reaction Al(iPr-amd)I* → Al(iPr-amd)* + I* on Al-terminated Ni2Al3(10-11), iPr-amd: N,N'-diisopropylacetamidinate; rev-vdW-DF2; Al-I distance in the transition state (breaking bond) 3.08 Å; magnitude of the transition state's imaginary frequency (rigid slab) 66 cm-1; net Bader charge on the adsorbate in the transition state -0.61 e; zero-point correction to the forward barrier 0.01 eV